{"compound": "a 3-atom Cu cluster on Si(111), with one H on each top Si atom", "system": "lowest form found, unreacted with the surface", "method": "rev-vdW-DF2", "remark": "the same calculation in r2SCAN+rVV10 missed its lab check; rests on an intact structure that is metastable against reacting with the surface", "energy per atom relative to the bulk metal [eV]": 1.64, "binding energy per atom against free atoms (positive if bound) [eV]": 1.96}
{"compound": "cluster of 4 copper atoms on a silanized, (101)-oriented α-cristobalite SiO2 substrate with 2.4 trimethylsilyloxy and 2.4 OH groups per square nanometre", "system": "lowest form found, unreacted with the surface", "method": "PBEsol", "remark": "the same calculation in r2SCAN+rVV10 missed its lab check; may include a change of the surface itself; an atom lies within the surface", "energy per atom relative to the bulk metal [eV]": 1.88, "binding energy per atom against free atoms (positive if bound) [eV]": 2.19, "energy to split into adsorbed clusters of 2 and 2 atoms [eV]": 0.86}
{"compound": "Mo_5 supported on β-Si3N4 (10-10) with 4.5 NH2 per nm² and 4.5 NH per nm²", "system": "lowest form found, unreacted with the surface", "method": "r2SCAN+rVV10", "remark": "this method missed its lab check", "energy per atom relative to the bulk metal [eV]": 2.87, "binding energy per atom against free atoms (positive if bound) [eV]": 3.12}
{"compound": "Al_2/m-HfO2(-111) (clean surface)", "system": "lowest form found, unreacted with the surface", "method": "PBEsol", "remark": "the same calculation in r2SCAN+rVV10 missed its lab check", "energy per atom relative to the bulk metal [eV]": 1.25, "binding energy per atom against free atoms (positive if bound) [eV]": 2.56}
{"compound": "Ir_6 on NH-terminated TiN(111), NH filling every site of the next N layer", "system": "lowest form found, unreacted with the surface", "method": "RPBE", "remark": "the same calculation in r2SCAN+rVV10 missed its lab check; a larger cell may hold a lower, longer shape; an idealized termination", "energy per atom relative to the bulk metal [eV]": 2.52, "binding energy per atom against free atoms (positive if bound) [eV]": 4.01}
{"compound": "a 4-atom W cluster on monolayer WSe2", "system": "lowest form found, unreacted with the surface", "method": "PBEsol", "remark": "the same calculation in r2SCAN+rVV10 missed its lab check", "energy per atom relative to the bulk metal [eV]": 3.98, "binding energy per atom against free atoms (positive if bound) [eV]": 5.16}
{"compound": "Ag4 cluster on freestanding monolayer MoS2 with one in 16 top S atoms missing", "system": "lowest form found, unreacted with the surface", "method": "r2SCAN+rVV10", "remark": "this method missed its lab check", "energy per atom relative to the bulk metal [eV]": 0.99, "binding energy per atom against free atoms (positive if bound) [eV]": 2.18}
{"compound": "Co3 cluster adsorbed on monolayer MoSe2", "system": "lowest form found, unreacted with the surface", "method": "r2SCAN+rVV10", "remark": "this method missed its lab check; rests on an intact structure that is metastable against reacting with the surface; the reference is hcp Co, though this method puts fcc lower", "energy per atom relative to the bulk metal [eV]": 2.46}
{"compound": "W_2/1T-PtSe2 (monolayer)", "system": "lowest form found, unreacted with the surface", "method": "rev-vdW-DF2", "remark": "the same calculation in r2SCAN+rVV10 missed its lab check; rests on an intact structure that is metastable against reacting with the surface; the flat form isn't level", "energy per atom relative to the bulk metal [eV]": 4.69, "binding energy per atom against free atoms (positive if bound) [eV]": 4.04}
{"compound": "Ru_6/m-ZrO2(-111) (clean surface)", "system": "lowest form found, unreacted with the surface", "method": "r2SCAN+rVV10", "remark": "this method missed its lab check; the program warned about an electronic state", "energy per atom relative to the bulk metal [eV]": 2.34, "binding energy per atom against free atoms (positive if bound) [eV]": 4.33, "energy to split into adsorbed clusters of 4 and 2 atoms [eV]": 3.15, "energy to split into adsorbed clusters of 3 and 3 atoms [eV]": 3.70}
{"compound": "cluster of 3 Pd atoms on Mo(110)", "system": "lowest form found, unreacted with the surface", "method": "r2SCAN+rVV10", "remark": "this method missed its lab check; this method wrongly makes the bulk metal magnetic", "energy per atom relative to the bulk metal [eV]": -0.47}
{"compound": "Cu_4 on H-terminated Ge(100)-(2×1), one H per dimer atom", "system": "lowest form found, unreacted with the surface", "method": "rev-vdW-DF2", "remark": "the same calculation in r2SCAN+rVV10 missed its lab check; may include a change of the surface itself; rests on an intact structure that is metastable against reacting with the surface; the flat form isn't level", "energy per atom relative to the bulk metal [eV]": 1.26, "binding energy per atom against free atoms (positive if bound) [eV]": 2.34, "energy to split into adsorbed clusters of 2 and 2 atoms [eV]": 0.91}
{"compound": "2-atom Rh cluster on bare C54-TiSi2(001)", "system": "lowest form found, including any reaction with the surface", "method": "PBEsol", "remark": "the same calculation in r2SCAN+rVV10 missed its lab check; it reacts with the surface, and a lower structure may well be missing; the thin slab distorts; the surface is metastable, as it has a lower form", "energy per atom relative to the bulk metal [eV]": -0.50, "binding energy per atom against free atoms (positive if bound) [eV]": 7.17}
{"compound": "Ru_2 cluster on the clean InP(110) surface", "system": "lowest form found, including any reaction with the surface", "method": "r2SCAN+rVV10", "remark": "this method missed its lab check; may include a change of the surface itself; an atom lies within the surface; it reacts with the surface, and a lower structure may well be missing", "energy per atom relative to the bulk metal [eV]": 1.48, "binding energy per atom against free atoms (positive if bound) [eV]": 5.19}
{"compound": "Co_2 adsorbed on Si0.5Ge0.5(100)-(2×1) with two H atoms per surface dimer, one at each end", "system": "lowest form found, including any reaction with the surface", "method": "r2SCAN+rVV10", "remark": "this method missed its lab check; it reacts with the surface, and a lower structure may well be missing; the reference is hcp Co, though this method puts fcc lower", "energy per atom relative to the bulk metal [eV]": 1.55}
{"compound": "cluster of 4 Co atoms on Ag(111)", "system": "lowest form found, unreacted with the surface", "method": "r2SCAN+rVV10", "remark": "this method missed its lab check; the reference is hcp Co, though this method puts fcc lower", "energy per atom relative to the bulk metal [eV]": 1.69}